MgZnSe2 (space group R3m) by DFT (PBEsol) → formation energy -0.92 eV per atom
GaTaGe2 (space group P6_3mc) by DFT-LDA (remark: doubtful: it includes the strain energy of another functional's geometry) → formation energy 0.33 eV per atom
W2HfS4Se2 (space group Cm) by PET-OMat-S (machine-learned potential) (remark: doubtful: it includes the strain energy of another functional's geometry) → formation energy -0.84 eV per atom
BaSrGa4Te8 (space group C2) by r2SCAN+D3(BJ) (remark: doubtful: it includes the strain energy of another functional's geometry) → formation energy -0.90 eV per atom
In2GaSbAs2 (space group Imm2) by DFT-LDA → formation energy -0.19 eV per atom
Sn3Ge3P5N3 (space group P-6) by DFT (PBEsol) → formation energy 0.36 eV per atom
CrMoCN (space group R3m) by DFT (PBE) → formation energy -0.12 eV per atom
LiLuCrO4 (space group P4/nmm) by PBE+U → formation energy -2.68 eV per atom